DFT results

Compound	Space group	Case	Functional	Remark	Result
the gas-phase ion-pair formation e⁻ + ScCl2(OEt) → ScCl(OEt)⁺ + Cl⁻ + e⁻	-	-	r²SCAN-D4//ωB97X-D3(BJ)	not checked against measurements	reaction threshold energy from thermochemistry at 0 K 7.87 eV
rs-AlN with 25 cation% Ca and 12.5 cation% Ta	-	zero external stress, random alloy modelled by one Al30Ca12Ta6N48 SQS	r²SCAN+rVV10	-	crystal volume per cation-sublattice site 21.37 Å³
amorphous carbon-doped silicon oxide (SiCOH) with a methyl/Si molar ratio of one third (represented by Si30C10O55H30)	-	one H2 molecule, lowest-energy solute site in one amorphous cell, centred 2.77 Å from the nearest atom of the solute-free host, minimum solute–host separation r(H–H) = 2.82 Å	PBE0-D3(BJ) on r²SCAN+rVV10 geometries	not checked against measurements; the glass is a bond-switching model	solution energy E_sol (gas-phase reference, negative = bound) -0.14 eV
Si36N22C28H54 model of a-SiCN:H at 39 at% H	-	one NO molecule, one amorphous cell, at the diffusion path's bottleneck, nearest atom 1.97 Å from its center in the gas-free matrix, minimum penetrant–matrix distance N–H 2.09 Å	rev-vdW-DF2 on r²SCAN+rVV10 geometries	not checked against measurements; the glass is a bond-switching model; the search can miss sites where the gas takes an electron or reacts	permeation activation energy EP (maximum along the most favorable pathway through the glass, measured from the free gas) 0.22 eV; diffusion barrier (highest point on the lowest-barrier path through the glass, relative to the lowest-energy site) 0.46 eV
the gas-phase dissociative ionization e⁻ + TiCpMe → TiMe + Cp⁺ + 2 e⁻	-	-	ωB97M-V//ωB97X-D3(BJ)	not checked against measurements; unsure, as CCSD(T) disagrees	reaction threshold energy from thermochemistry at 0 K 12.64 eV
surface-hydroxylated α-Al2O3(0001) with bridge-bonded OH at an areal density of 15.3 nm⁻²	-	band of the Hf-Cl stretch of Cl bonded to Hf (one mode per cell) at the reacting site after the step O-H* + O-HfCl3* → (O)2HfCl2* + HCl (earlier: HfCl4 binds at O-H and loses Cl as HCl), simulation cell of 1.4 nm²	GGA-PBEsol	not checked against measurements; the product may have lower forms; less sure, as it couples to atoms that were held	surface-normal component of the infrared intensity per cell 3.2 km/mol
a-In–Ga–Zn–O with cation ratio In:Ga:Zn = 1:3:2	-	O atom (bonded to 2 In and 1 Ga; 3.73 Å from the defect) at interstitial H (charge +1; as a hydroxyl; nearest metals Ga at 2.4 Å, Zn at 2.6 Å, In at 2.6 Å, Ga at 2.7 Å and Zn at 2.9 Å)	r²SCAN	such values missed their lab check; a learned potential made the glass	¹⁷O quadrupole coupling constant (C_Q) 4.41 MHz; electric field gradient asymmetry parameter 0.86
amorphous In-Ga-Zn oxide (In:Ga:Zn = 2:1:2)	-	O atom (bonded to 3 In; 2.91 Å from the defect) at an O vacancy holding one H (charge -1; as H on metal; the missing O was bonded to 3 In and 1 Ga; nearest metals Ga at 1.6 Å, In at 2.2 Å, In at 2.4 Å, In at 2.5 Å and Ga at 3.4 Å)	LAK on r²SCAN geometries	such values missed their lab check; a learned potential made the glass; the structure isn't a minimum in HSE06; it may ionize in a larger cell; metals trap two of the electrons, and in HSE06 such forms are almost never as stable as charge +1	¹⁷O quadrupole coupling constant (C_Q) 5.54 MHz
gas-phase dissociative ionization e⁻ + GeCl3(OtBu) → GeCl2(OtBu) + Cl⁺ + 2 e⁻	-	-	r²SCAN-D4//ωB97X-D3(BJ)	not checked against measurements	reaction threshold energy from thermochemistry at 0 K 16.78 eV
bare (111)-oriented iridium surface	-	O atom (in O2; bonded to O, and to Ir of the surface) of reacted O3 (split into O2 (on Ir) and O (on Ir)), coverage 0.98 × 10¹⁴ cm⁻²	RPBE ΔSCF on r²SCAN+rVV10 geometries	other products may be lower	O 1s binding energy (referenced to the Fermi level, calibrated to one measured line) 530.51 eV
a 2-atom Ru cluster on bare TiC(100)	-	lowest form found, unreacted with the surface	r²SCAN+rVV10	this method missed its lab check	cluster binding energy per atom vs. separated adatoms on the surface (positive = bound) 0.39 eV; reaction energy for cluster(N) → cluster(N−1) + isolated adatom, all adsorbed 0.78 eV; formation energy per metal atom (reference: bulk metal) 1.99 eV; average binding energy per atom of the supported cluster, free-atom reference (positive = bound) 4.69 eV
LaAg2	Imma	crystal structure from r²SCAN, cell edges a, b, c in order of increasing length	r²SCAN with spin–orbit coupling + Boltzmann transport with a constant mean free path	not checked against measurements	transverse orbital magnetoresistance ratio averaged over three axes for field times mean free path of 100 T nm 2.7 %; transverse orbital magnetoresistance ratio averaged over three axes for field times mean free path of 1000 T nm 67 %; orbital magnetoresistance with field parallel to current (average of three axes, B times mean free path = 100 T nm) 0.86 %; orbital magnetoresistance with field parallel to current (average of three axes, B times mean free path = 1000 T nm) 19 %
the reaction CHC* → C2* + H* on Ru(0001) precovered with 7.9 CO per nm²	-	1.02 nm² cell	r²SCAN+rVV10//rev-vdW-DF2	the same calculation in rev-vdW-DF2 missed its lab check on clean surfaces' barriers	activation energy from the adsorbed reactant 1.70 eV; reverse reaction barrier with respect to separately adsorbed products 1.02 eV; TS energy shift, covered minus clean surface, gas-referenced 0.88 eV
β-Si3N4(0001) with 6.0 NH2 and 6.0 NH per nm², after replacing 0.7 NH2 per nm² by Br	-	reaction NH2(surface) + 1/2 Br2(g) → Br(surface) + 1/2 N2(g) + H2(g), 1.50 nm² cell	r²SCAN+rVV10	not checked against measurements	ΔEr averaged over coverage from 0 to this value 0.05 eV
Zn at the coincidence interface of Cu(111) with bcc Ta(110)	-	one solute atom per 0.78 nm², matched at 14:10 surface cells, rotated by 10.2°, Ta strained by 3.1% and -2.7%	GGA-PBEsol	the same calculation in r2SCAN missed its lab check; an idealized interface, with no sites tried inside the Ta; the conductor would break within itself first	Rice-Wang ΔW_sep per solute, solute retained on the cleaved Ta surface (< 0 embrittling) 0.16 eV
gas-phase reaction SbHCl2 → SbCl2 + H	-	-	a collision-limit estimate on r²SCAN-D4//PBE0-D3(BJ)	not checked against measurements	log₁₀ of the upper-bound high-pressure-limit rate coefficient in s⁻¹ at 200 °C -11.2; log₁₀ of the upper-bound high-pressure-limit rate coefficient in s⁻¹ at 300 °C -6.4; log₁₀ of the upper-bound high-pressure-limit rate coefficient in s⁻¹ at 400 °C -3.0
methylated amorphous SiO2 (a model of SiOCH), with 2.8 Si-CH3 and 1.4 OH per nm²	-	reaction O-H* + RuCpEt(CO)2 → O-RuEt(CO)2* + CpH (RuCpEt(CO)2 = dicarbonyl(cyclopentadienyl)(ethyl)ruthenium), 1.45 nm² cell	optB88-vdW//r²SCAN+rVV10	r2SCAN+rVV10 missed its lab check on barriers; one patch of a glass that a learned potential made; the slab may have a lower form	activation energy from the adsorbed state 1.25 eV; saddle-point energy relative to the isolated reactants 0.27 eV
7 at.% F-doped silica glass (SiOF) modeled as Si36F8O68	-	one HF molecule	rev-vdW-DF2 on r²SCAN+rVV10 geometries	not checked against measurements; the glass is a bond-switching model; in some cells the gas only turns or shifts at the saddle	median Ea for permeation (highest transition state on the easiest route through the glass vs. the free gas, n = 5 cells) -0.01 eV; overall diffusion barrier along the optimal minimum-energy path (MEP) through the glass, referenced to the lowest-energy site (5-cell median) 0.36 eV
gaseous Ta(tBu)F4	-	name: (tert-butyl)tetrafluorotantalum	ωB97M-V without VV10//ωB97X-D3(BJ)	-	net dipole moment 2.78 D
V	Im-3m	O–vacancy complex, relative to the vacancy-free host, O adjacent to 5 V, H2O as O source and H2 as by-product	r²SCAN+rVV10 on rescaled r²SCAN geometries	not checked against measurements; run without spin, though r2SCAN would give the crystal moments	energy of solution ΔE_sol (ZPE not included) -0.12 eV; ZPE-corrected solution energy (ZPE from r2SCAN) -0.34 eV
silver solute at the Σ5 (210)[001] coincidence-site-lattice symmetric tilt boundary in bcc molybdenum	-	energetically preferred site, 0.89 nm² of boundary area per solute atom	r²SCAN	-	r_min(Ag–Mo) measured from the solute 2.87 angstrom; Bader charge of solute Ag -0.51 e; V_Voronoi of the Ag solute 18.9 Å³
amorphous In-Ga-Zn oxide (In:Ga:Zn = 1:1:2)	-	O atom (bonded to 2 In and 1 Ga; 3.17 Å from the defect) at interstitial H (charge -1; as H on metal; nearest metals Zn at 1.7 Å, In at 1.9 Å, Zn at 2.3 Å, Zn at 2.9 Å and Ga at 3.1 Å)	LAK on r²SCAN geometries	such values missed their lab check; a learned potential made the glass; usually not the lowest form at this charge; includes a lasting rearrangement of the glass	¹⁷O quadrupole coupling constant (C_Q) 3.72 MHz
ZrO2, antipolar o-phase (Pbca), Sn on 6.25% of cation sites, 3.12% of O sites vacant and uncompensated	-	zero external stress, random alloy modelled by one Zr30Sn2O62 SQS	r²SCAN+rVV10	not checked against measurements	smallest pseudocubic lattice constant 5.011 angstrom; median of the three pseudocubic lattice parameters 5.107 angstrom; max(apc, bpc, cpc) 5.266 angstrom
[Ga(C2H6O2)(H2O)4]³⁺ dissolved in water	-	octahedral, singlet, ligand bound by 2 alcohol OH, protonated at coordinated alcohol O ×2; ligand, in any protonation state: ethylene glycol	ωB97M-V/SMD//B3LYP-D4 with no outer waters	-	partial charge on Ga from IAO population analysis 1.42 e; intrinsic atomic orbital charge on the ethylene glycol ligand 0.53 e; average H2O ligand charge (IAO) 0.26 e; maximum hydrogen IAO charge 0.462 e
layered hexagonal (held flat) Al0.83Sc0.17N with compensating vacancies on 2.08% of the cation sites and compensating vacancies on 2.08% of the N sites	-	stress-free, one quasi-random Al39Sc8N47 cell	GGA-PBEsol	-	lattice parameter a 3.362 angstrom; c-axis lattice constant 4.235 angstrom
reaction CrO2(NH2)2(g) + e⁻ → CrO(NH2)2⁺(g) + O⁻(g) + e⁻	-	-	B2GP-PLYP-D3(BJ)//ωB97X-D3(BJ)	not checked against measurements; the double hybrid and the other functionals disagree; a structure keeps a stray imaginary mode; spin-contaminated	reaction threshold energy from thermochemistry at 0 K 13.37 eV
K4Au7Ge2	R-3m	r2SCAN-optimized geometry	PBEsol + Boltzmann transport with a constant relaxation time	the same calculation in r2SCAN missed its lab check on Hall coefficients for a constant mean free path	ordinary Hall coefficient R0 at 295 K in a weak field parallel to a (negative for electron-like carriers) -2.77 ×10⁻¹⁰ m³/C; RH (ordinary, B → 0, B ∥ c, T = 295 K, negative if electron-like) -21.0 ×10⁻¹⁰ m³/C; ordinary Hall effect (OHE) coefficient averaged over orientations at 295 K (weak field, negative for electrons) -8.83 ×10⁻¹⁰ m³/C
clean monoclinic HfO2(-111)	-	ordered monolayer of the thiol C6H6S (R-SH → RS* + H*, R = phenyl, H* on a surface anion)	optB88-vdW on rev-vdW-DF2 geometries	not checked against measurements; a small difference, which magnifies errors; at one density or more, protons moved, so the layer isn't quite the equation's product	energy change per molecule added on taking the packing density from 2.29 to 4.58 per nm² (negative if energy is released) -0.9 eV
aqueous reaction H4F2O3Si3 (SMILES F[Si]1(F)O[SiH2]O[SiH2]O1) + H2O → SiF2(OH)(OSiH2OSiH2OH)	-	purely implicit solvation in pure water, undissociated molecules at 1 M	ωB97M-V/C-PCM//B3LYP-D4	checked against only a few measurements	free-energy change ΔG from reactants to products at 25 °C 2.7 kJ mol⁻¹
TiF3(C2H4) + F channel of gas-phase TiF4(C2H4) dissociation	-	-	B2GP-PLYP-D3(BJ)//ωB97X-D3(BJ)	not checked against measurements	BDE at 0 K 5.37 eV
reaction NHNH* → 2 NH* on Mo/N-terminated β-Mo2N(001)	-	-	harmonic transition-state theory on rev-vdW-DF2	this method missed its lab check on barriers	log10 of the forward rate constant in s⁻¹ at 200 °C 2.4; log10 of the forward rate constant in s⁻¹ at 300 °C 4.4; log10 of the forward rate constant in s⁻¹ at 400 °C 5.9; lg(k_rev/s⁻¹) at 300 °C, site-normalised, unit coverages -8.8; reactive sticking coefficient at 300 °C (log10) 0.0
CaSi	Cmcm	Ca_Si-V_Si pair	r²SCAN	this method missed its lab check on diffusion in compounds; uses lower magnetic states in which it wasn't relaxed	activation energy for migration along [001] 1.76 eV; Ea of diffusion along [001], formation energy included, stoichiometric material at 300 °C 5.47 eV; Em (∥ c) from the lowest metastable minimum on the path 0.81 eV